Calculated properties

Crystal, System, Theory, Remark, "min. d(Al–W), adsorbate Al to surface W [Å]", "min. d(C–W), adsorbate C to surface W [Å]", "min. d(H–W), adsorbate H to surface W [Å]", Largest change in Al-C bond length on adsorption [Å], Largest change in C-H bond length on adsorption [Å]
AlMe3 adsorbed on bare W(110), "coverage 0.88 per nm², intact", r2SCAN+rVV10, "at best metastable, as a reacted form is lower in r2SCAN+rVV10", 2.69, 2.56, 2.18, 0.058, 0.031